First-principles data

vdW-DF2 predicts that BaCr2O6Sr in Fm-3m (+3% (001) biaxial strain) has an electronic DOS in a window of about ±0.2 eV centered on the Fermi energy of 0.736 states/eV per atom and a largest atomic spin magnetic moment of 1.700 μ_B.